Simulation summary

Within r2SCAN+rVV10, a free-standing (001) slab of tetragonal (P42/nmc) Hf₀.₅Zr₀.₅O₂ with 6 cation layers (cations ordered in alternating Hf and Zr planes, 2 NH₃ added to each face of the 26 Å² surface cell, Miller indices for a 3.6 × 3.6 × 5.2 Å cell) (remark: not checked against measurements; it may have no barrier to the lower form; only metastable) is found to have a surface energy γ (mean of both faces, relative to the crystal and free NH3 at 0 K) of 0.56 J/m2, a formation energy relative to monoclinic P21/c bulk and gas-phase NH₃ at 0 K of 243.7 meV per cation, an average adsorption energy E_ads per NH₃ molecule, referenced to the clean slab (negative if favourable) of -0.914 eV and an energy relative to the most stable structure found for this film of 85 meV per cation.
Within LDA on r2SCAN+rVV10 geometries, a free-standing (111) slab of monoclinic (P21/c) HfO₂ with 8 cation layers (in-plane cell optimized, areas taken as A0 (as cut), no surface passivation) (remark: not checked against measurements) is found to have a surface energy γ (mean of both faces) of 1.56 J/m2, an energy with respect to the bulk monoclinic (P21/c) phase of 296.3 meV per cation and a magnitude of the vacuum potential step across the slab of 0.00 eV.
Within LDA on r2SCAN+rVV10 geometries, a free-standing (001) slab of monoclinic (P21/c) ZrO₂ with 12 cation layers (before adsorption) (remark: not checked against measurements) is found to have a surface energy γ (mean of both faces) of 1.84 J/m2, an energy with respect to the bulk monoclinic (P21/c) phase of 257.1 meV per cation and a magnitude of the vacuum potential step across the slab of 0.00 eV.
Within r2SCAN+rVV10, a suspended 5-cation-layer-thick TiO₂ membrane cut parallel to the (101) plane of anatase (I41/amd) (before adsorption) (remark: not checked against measurements) is found to have a surface energy γ (mean of both faces) of 0.85 J/m2 and a magnitude of the vacuum potential step across the slab of 0.01 eV.